crystal	case	functional	remark	VRH bulk modulus [GPa]	modulus of rigidity (Hill average) [GPa]
Pca2₁ Hf0.5Zr0.5O2 with 12.5% Ti on the cation sites	unstressed, disorder represented by a single Hf14Zr14Ti4O64 quasirandom cell	LDA	not checked against measurements; uncertain, as one strain is very soft	214	110
polar Pca2₁ phase of Hf0.5Zr0.5O2 with 3.12 cat.% Al and 3.12 cat.% Ta	unstressed, disorder represented by a single Hf15Zr15AlTaO64 quasirandom cell	HSE06	not checked against measurements	202	108
Pca2₁ Hf0.5Zr0.5O2 with 6.25% Ti on the cation sites	unstressed, disorder represented by a single Hf15Zr15Ti2O64 quasirandom cell	r2SCAN	not checked against measurements	178	104
Hf0.5Zr0.5O2 in the polar orthorhombic Pca2_1 structure with La replacing 6.25% and Al replacing 6.25% of the cations, charge-balanced by vacancies on 3.12% of the O sites	unstressed, disorder represented by a single Hf14Zr14La2Al2O62 quasirandom cell	PBEsol	not checked against measurements; the polar phase is strongly distorted	187	72
polar orthorhombic (Pca21) HfO2 with La on 6.25% of the cation sites and compensating vacancies on 1.56% of the O sites	stress-free, one quasi-random Hf30La2O63 cell	HSE06	not checked against measurements	200	104
m-ZrO2 (space group P21/c) with substitutional Y at 3.12% of cation sites and F at 1.56% of anion sites	unstressed, disorder represented by a single Zr31YO63F quasirandom cell	r2SCAN+rVV10	not checked against measurements	170	91
V- and N-doped o-HfO2 (Pca2₁), V on 3.12% of cation sites and N on 1.56% of anion sites	unstressed, disorder represented by a single Hf31VO63N quasirandom cell	LDA	not checked against measurements	225	116
polar orthorhombic (Pca21) HfO2 with Sn on 6.25% of the cation sites	stress-free, one quasi-random Hf30Sn2O64 cell	LDA	not checked against measurements	231	118
(Y, Ta) co-doped monoclinic HfO2 (P21/c) with 3.12% Y and 3.12% Ta on the cation sites	unstressed, disorder represented by a single Hf30YTaO64 quasirandom cell	r2SCAN+rVV10	not checked against measurements	186	103
polar orthorhombic ZrO2 (space group 29) with cation-site Zn at 3.12% and compensating O vacancies on 1.56% of the O sublattice	unstressed, disorder represented by a single Zr31ZnO63 quasirandom cell	HSE06	not checked against measurements	199	101
tetragonal Sr:HfO2 (space group P42/nmc) with 6.25% Sr on the cation sublattice, 3.12% compensating vacancies on the O sublattice and sequential dopant filling of adjacent cation layers perpendicular to the polar phase's c axis	no applied stress or strain, modeled with a Hf30Sr2O62 cell	r2SCAN+rVV10	not checked against measurements; the tetragonal cell is distorted, and is tetragonal only on average	211	77
Sc- and F-doped o-HfO2 (Pca2₁), Sc on 12.5% of cation sites and F on 6.25% of anion sites	unstressed, disorder represented by a single Hf28Sc4O60F4 quasirandom cell	PBEsol	not checked against measurements	209	106
P21/c ZrO2 with 18.8% of the cations replaced by Sn	unstressed, disorder represented by a single Zr26Sn6O64 quasirandom cell	r2SCAN+rVV10	not checked against measurements	204	77
polar orthorhombic (Pca21) ZrO2 with La on 3.12% of the cation sites, Y on 3.12% of the cation sites and compensating vacancies on 1.56% of the O sites	stress-free, one quasi-random Zr30LaYO63 cell	PBEsol	not checked against measurements	196	95
polar orthorhombic (Pca21) Hf0.5Zr0.5O2 with Y on 6.25% of the cation sites and Ta on 6.25% of the cation sites	stress-free, one quasi-random Hf14Zr14Y2Ta2O64 cell	PBEsol	not checked against measurements	210	105
polar orthorhombic Hf0.5Zr0.5O2 (space group 29) with cation-site Zn at 6.25% and compensating O vacancies on 3.12% of the O sublattice	unstressed, disorder represented by a single Hf15Zr15Zn2O62 quasirandom cell	LDA	not checked against measurements	216	95
P21/c monoclinic ZrO2 with 6.25% Y and 3.12% Ge cation-site substitution and 1.56% compensating O-site vacancies	unstressed, disorder represented by a single Zr29Y2GeO63 quasirandom cell	r2SCAN+rVV10	not checked against measurements	170	84
m-Hf0.5Zr0.5O2 (space group P21/c) with substitutional Ga at 6.25% of cation sites and F at 3.12% of anion sites	unstressed, disorder represented by a single Hf15Zr15Ga2O62F2 quasirandom cell	r2SCAN+rVV10	not checked against measurements	194	89
polar orthorhombic ZrO2 (space group 29) with cation-site In at 6.25% and compensating O vacancies on 1.56% of the O sublattice	unstressed, disorder represented by a single Zr30In2O63 quasirandom cell	r2SCAN+rVV10	not checked against measurements	210	101
polar orthorhombic (Pca21) ZrO2 with Al on 12.5% of the cation sites and F on 6.25% of the anion sites	stress-free, one quasi-random Zr28Al4O60F4 cell	PBEsol	not checked against measurements; the polar phase is strongly distorted; a more distorted form of the stress-free polar phase is lower; uncertain, as one strain is very soft	160	66
polar Pca2₁ phase of Hf0.5Zr0.5O2 with 6.25 cat.% Ge and 6.25 cat.% Ti	unstressed, disorder represented by a single Hf14Zr14Ge2Ti2O64 quasirandom cell	r2SCAN	not checked against measurements; uncertain, as one strain is very soft	117	69
Nb- and N-doped o-HfO2 (Pca2₁), Nb on 12.5% of cation sites and N on 6.25% of anion sites	unstressed, disorder represented by a single Hf28Nb4O60N4 quasirandom cell	PBEsol	not checked against measurements	222	112
polar Pca2₁ phase of ZrO2 with 6.25 cat.% Gd and 6.25 cat.% Nb	unstressed, disorder represented by a single Zr28Gd2Nb2O64 quasirandom cell	LDA	not checked against measurements	218	105
tetragonal (P42/nmc) phase of ZrO2 doped with Cr on 18.8% of cation sites, with 4.69% of the O sites vacant for charge compensation	unstressed, disorder represented by a single Zr26Cr6O61 quasirandom cell	r2SCAN+rVV10	not checked against measurements; the tetragonal cell is distorted, and is tetragonal only on average	193	84
Pca2₁ HfO2 with 9.38% Ce on the cation sites	unstressed, disorder represented by a single Hf29Ce3O64 quasirandom cell	HSE06	not checked against measurements	215	110
polar orthorhombic ZrO2 (space group 29) with cation-site Lu at 12.5% and compensating O vacancies on 3.12% of the O sublattice	unstressed, disorder represented by a single Zr28Lu4O62 quasirandom cell	LDA	not checked against measurements; the polar phase is strongly distorted; uncertain, as one strain is very soft; the atoms moved further after the cell was relaxed, which leaves some stress	195	73
P42/nmc tetragonal ZrO2 containing 12.5% yttrium and 6.25% tungsten on the metal sites	unstressed, disorder represented by a single Zr26Y4W2O64 quasirandom cell	r2SCAN+rVV10	not checked against measurements; the tetragonal cell is distorted, and is tetragonal only on average	183	65
tetragonal (P42/nmc) Hf0.5Zr0.5O2 with V on 12.5% of the cation sites and N on 6.25% of the anion sites	stress-free, one quasi-random Hf14Zr14V4O60N4 cell	r2SCAN+rVV10	not checked against measurements; the tetragonal cell is distorted, and is tetragonal only on average	155	45
monoclinic (P21/c) Hf0.5Zr0.5O2 with Se on 3.12% of the anion sites	unstressed, disorder represented by a single Hf16Zr16O62Se2 quasirandom cell	r2SCAN+rVV10	not checked against measurements	181	94
La- and F-doped o-HfO2 (Pca2₁), La on 6.25% of cation sites and F on 3.12% of anion sites	unstressed, disorder represented by a single Hf30La2O62F2 quasirandom cell	r2SCAN+rVV10	not checked against measurements	215	108